Calculated properties

We ran rev-vdW-DF2//r2SCAN+rVV10 on the removal of one surface atom as H2O(g) on wurtzite ZnO(10-10) slab with 11.9 hydrogen atoms adsorbed per square nanometer of its initially bare face (1.34 nm² cell) (remark: not checked against measurements; a rebuilt layer, which a real surface needn't reach; an upper bound) and found that its lowest removal energy found among the sites, with any ligands supplied by the surface is 1.72 eV.
We ran a mean-field microkinetic model on rev-vdW-DF2 (worse than guessing on published processes) on Rh thermal ALD on Rh(100) with Rh(acac)(COD) as the precursor and CH3OH as the co-reactant (doses: 10 Pa for 2 s then 100 Pa for 10 s, with 5 s purges, acac: acetylacetonate, cod: 1,5-cyclooctadiene) (remark: this model missed its lab check; the model has no sink for the precursor's carbon, so any that stays limits growth; no growth of Rh, with solid C favoured; that may be false, as this functional puts deposition too far uphill) and found that its net growth per cycle of rhodium at a deposition temperature of 100 °C is 0.00 atoms/nm², its net growth per cycle of rhodium at a deposition temperature of 200 °C is 0.00 atoms/nm², its net growth per cycle of rhodium at a deposition temperature of 300 °C is 0.00 atoms/nm² and its net growth per cycle of rhodium at a deposition temperature of 400 °C is 0.00 atoms/nm².
We ran HSE06-D3(BJ)//r2SCAN+rVV10 on the reaction GaCl3(g) → GaCl2* + Cl* (dissociative adsorption; GaCl2 goes to the In atom and Cl to the N atom) at two top atoms that face each other across a trough (bare In and bare N) on clean InN(10-10) surface (1.61 nm² cell) (remark: not checked against measurements; a carrier lies partly on the slab's underside; its electronic state is in doubt) and found that its overall reaction energy, from the separated reactants to the product is -1.24 eV.
When an O atom (bonded to 3 In and 1 Zn at 1.98 to 2.23 Å) in a-InZnO (In:Zn = 5:1) (defect-free, quenched sample 4) is calculated with DFT (r2SCAN) (remark: such values missed their lab check; a learned potential made the glass), the ¹⁷O quadrupolar coupling constant C_Q is -2.13 MHz and the η (EFG) is 0.70.
When an interfacial N-vacancy–H complex in the coherently strained Al0.25Ga0.75N/GaN(0001) heterostructure (1.6 Å into the Al0.25Ga0.75N from interface 2, the N face, (000-1), of GaN against Al0.25Ga0.75N) is calculated with TASK (remark: one site in one model; a metastable level in HSE06; the passivant doesn't stay bonded at the defect; the same calculation in HSE06 missed its lab check), the thermodynamic charge-state transition energy (+2/+1) from the valence band top of GaN is 2.10 eV.
When cyclo[CCHCHCHCH] adsorbed on Si-terminated NiSi2(111) precovered with 15.6 Si per nm² (1.15 nm² cell) is calculated with rev-vdW-DF2 (remark: this method missed its lab check on clean surfaces; the surface itself rearranges; the layer rearranges into a lower form than its reference), the formation energy w.r.t. CH4(g) + H2(g) is 5.29 eV.
We ran DFT (r2SCAN) on an O atom (bonded to 2 In and 1 Ga; 3.94 Å from the defect) at interstitial H (charge -1; as H on metal; nearest metals In at 1.9 Å, In at 1.9 Å, In at 2.8 Å, Ga at 3.0 Å and Ga at 3.1 Å) in amorphous In-Ga-Zn oxide (In:Ga:Zn = 2:3:1) (remark: not checked against measurements; a learned potential made the glass; usually not the lowest form at this charge; includes a lasting rearrangement of the glass; without the cell's charged background, about 0.2 eV higher per unit of positive charge; with the core hole its sign may differ) and found that its initial-state chemical shift of the O 1s binding energy from its mean in the defect-free film is -0.95 eV and its initial-state oxygen 1s core-electron binding energy minus that of the same atom without the defect is -0.77 eV.
We ran DFT-PBEsol on the band of the Si-O stretch of OH bonded to Si (mixed with the motion of the slab's own bonds; one mode per cell) at the reacting site before the step O-HfCl3* + H2 → O-HfHCl2* + HCl (earlier: HfCl4 binds at O-H and loses Cl as HCl) on hydroxylated α-cristobalite SiO2(101) (single silanols, 4.9 OH/nm²) (1.6 nm² cell) and found that its mean length of the bonds involved in the stretch is 1.643 angstrom.